Computed values

formula; symmetry; system; theory; remark; work function [eV]
TiPt7; I4/mmm; (100) surface, 9.7 Å film; r²SCAN; -; 5.30
TiNi2Al(110) slab; Fm-3m; 6.2 Å thick layer; WC; -; 4.24
La4YGa5; P4/mmm; (101) surface, 14.4 Å film; HSE12s; -; 3.28
Zn2InAl2; I4/mmm; (100) surface, 4.0 Å film; DFT-LDA; doubtful; 4.24
ScZr2Au6(100) slab; C2/m; 6.5 Å thick layer; r²SCAN; -; 3.66
PdF3(10-10) slab; P321; 15.6 Å thick layer; DFT-LDA; -; 8.14
BaIr2BAs(100) slab; I4mm; 6.0 Å thick layer; DFT-LDA; -; 4.28
CoIn8; P-62m; (10-10) surface, 20.2 Å film; HISS; -; 4.26
Y5Cu4Ga(110) slab; P4/mmm; 4.9 Å thick layer; r2SCAN+D3(BJ); -; 3.23
WTi2O6(10-10) slab; P-31m; 17.2 Å thick layer; r²SCAN; -; 3.13
Mg2Hf2Pt3; R-3m; (10-11) surface, 7.8 Å film; GGA-PBEsol; -; 3.33
MoIr2; Cmcm; (010) surface, 14.3 Å film; r2SCAN+rVV10+SOC; -; 5.57
BaRh2B2(101) slab; I4/mmm; 11.0 Å thick layer; rMS-RPBEl; -; 3.61
MgVN2(10-10) slab; R-3m; 4.2 Å thick layer; r²SCAN; -; 4.23
C54 TiGe2(110) slab; -; 4.3 Å thick layer; GGA-PBEsol; -; 3.98
EuRhSi3(100) slab; I4mm; 8.3 Å thick layer; GGA-PBEsol; -; 4.06